Simulation summary

When the etch step (*O)2SiF2 + HF(g) + NH3(g) → (*O)SiF3 + *OH + NH3(g) (HF breaking the Si-O back bond, with NH3 as the proton's relay; once the site has reacted with 2 HF) on bare α-quartz SiO$_{2}$(0001) closed by siloxane bridges (simulation box with 1.44 nm² in-plane area) is calculated with r²SCAN+rVV10 (remark: not checked against measurements), the co-adsorption energy of both molecules before reaction (negative if bound) is -1.19 eV, the reaction energy (from the separated reactants to the separated products) is -0.41 eV, the reaction energy (from the separated reactants to the separated products, at the best site found) is -0.61 eV and the reaction energy (from the separated reactants to the adsorbed products, before desorption) is -1.23 eV.

When the etch step (*N)2(*NH)Si(OH) + HF(g) + H2O(g) → (*N)2(*NH)SiF + H2O(g) + H2O(g) (HF replacing OH, with H2O as the proton's relay) on β-Si$_{3}$N$_{4}$(0001) with OH and NH coverages of 6.0 and 6.0 nm⁻² (simulation box with 1.50 nm² in-plane area) is calculated with rev-vdW-DF2//r²SCAN+rVV10 (remark: not checked against measurements; the surface is metastable, as it has a lower form), the co-adsorption energy of both molecules before reaction (negative if bound) is -1.18 eV and the reaction energy (from the separated reactants to the separated products) is -0.28 eV.